First-principles data

| formula | symmetry | system | observed | method | remark | result |
|---|---|---|---|---|---|---|
| rhombohedral Hf3Al4C6 | R-3m | - | - | DFT (r2SCAN) | - | magnetic moment per atom 0.00 μB/atom |
| hexagonal NdNi4Al6 | P-6m2 | - | - | DFT (r2SCAN) | 4f moments left out | magnetic moment per atom 0.00 μB/atom |
| trigonal FeRh5Al6 | P-3m1 | double counting: fixed, bands: pbesol, kelvin: 600 | - | PBEsol+DMFT at 600 K with a fixed double counting, paramagnetic | - | gap in the paramagnetic DMFT spectral function 0.0 eV; correlation-induced mass enhancement calculated with DMFT 1.31; Sommerfeld coefficient γ per formula unit from DMFT 7.9 mJ/(mol K²); maximum persistent local magnetic moment along one axis in the paramagnetic state (DMFT) 0.28 Bohr magnetons; max. local √⟨m_z²⟩ (DMFT) 1.64 Bohr magnetons |
| hexagonal Zr6Ni20P13 | P-6 | - | - | DFT (r2SCAN) | - | E_form -0.94 eV atom⁻¹ |
| cubic TiCoBi | F-43m | - | - | DFT (r2SCAN) | - | structural energy difference, PbFCl prototype minus this structure 142 meV per atom |
| hexagonal NaBeP | P6_3/mmc | - | - | AFQMC on cohesion (with the RPA's size correction) | - | cohesive energy from auxiliary-field quantum Monte Carlo 3.28 eV atom⁻¹; proportion of the cohesion energy arising from correlation effects 35 % |
| NbCrGe | P-62m | - | - | DFT (r2SCAN) | - | magnetic moment per atom 0.79 μB/atom |
| B1 lithium chloride | - | - | shear modulus = 19.3 GPa, Young's modulus = 47.97 GPa (NaCl structure, polycrystal, 298 K, Voigt-Reuss-Hill average of single-crystal constants, from single-crystal elastic constants) | DFT (r2SCAN) | - | shear elastic modulus 24 GPa; Young modulus 58 GPa |